Simulation summary

1. ZrMoSe2Te2 (space group P2/m): r2SCAN+rVV10 minimum optical phonon frequency ω_min at the Γ point (imaginary modes negative) 77.83 cm^-1
2. Hf5ZrO3 (space group P31m): hybrid DFT (HSE06) minimum optical phonon frequency ω_min at the Γ point (imaginary modes negative) 102.2 cm^-1
3. L10 VPt, under biaxial strain of +1% in the (001) plane: DFT (PBEsol) minimum optical phonon frequency ω_min at the Γ point (imaginary modes negative) 172.3 cm^-1
4. MgYZn4 (space group Immm): MACE-MPA-0 (machine-learned potential) minimum optical phonon frequency ω_min at the Γ point (imaginary modes negative) -52.21 cm^-1
5. Cs2PbClBr5 (space group I4mm): DFT (r2SCAN) minimum optical phonon frequency ω_min at the Γ point (imaginary modes negative) 26.72 cm^-1
6. YPdAlSi2 (space group I-4m2): DFT (PBEsol) minimum optical phonon frequency ω_min at the Γ point (imaginary modes negative) 96.86 cm^-1, phonon-limited in-plane resistivity ρab at room temperature 38.19 μΩ cm, phonon-limited resistivity along the c axis at room temperature 27.04 μΩ cm, electron-phonon interaction constant lambda 0.354, electronic mean free path at room temperature 7.211 nm
7. Mg2ScSn (space group P4/mmm): SG4 minimum optical phonon frequency ω_min at the Γ point (imaginary modes negative) 143.8 cm^-1
8. Li4AgCl5 (space group R3m): vdW-DF-C09 minimum optical phonon frequency ω_min at the Γ point (imaginary modes negative) 11.11 cm^-1
9. Pb2NH (space group P-3m1): vdW-DF2 minimum optical phonon frequency ω_min at the Γ point (imaginary modes negative) -236.2 cm^-1
10. TiSiC2 (space group R3m): SevenNet-l3i5 (machine-learned potential) minimum optical phonon frequency ω_min at the Γ point (imaginary modes negative) 65.58 cm^-1
11. InGeCrF6 (space group P3), ε_[11-20] = -0.75%, uniaxial: rVV10 minimum optical phonon frequency ω_min at the Γ point (imaginary modes negative) 53.82 cm^-1
12. HfRuGa5 (space group P4/mmm): DFT (PBEsol) minimum optical phonon frequency ω_min at the Γ point (imaginary modes negative) 89.19 cm^-1, phonon-limited in-plane resistivity ρab at room temperature 19.35 μΩ cm, phonon-limited resistivity along the c axis at room temperature 27.95 μΩ cm, electron-phonon interaction constant lambda 0.556, electronic mean free path at room temperature 5.656 nm